| crystal | method | remark | result |
|---|---|---|---|
| elementary step CH₃C(C)CHC(C)CH₃* + * → CH₃C(C)CHCCH₃* + C* on Ru(0001) | optB88-vdW//rev-vdW-DF2 | the same calculation in rev-vdW-DF2 missed its lab check | activation barrier from the adsorbed reactant 1.61 eV |
| reaction Mo(N(CH3)2)4* → Mo(CH3NCH2)(N(CH3)2)3* + H* on Mo(321) | RPBE//rev-vdW-DF2 | the barrier may be far too high, as the path may not begin at the reactant's lowest pose | activation barrier from the adsorbed reactant 0.57 eV; energy of the transition state relative to the gas-phase reactant -0.37 eV |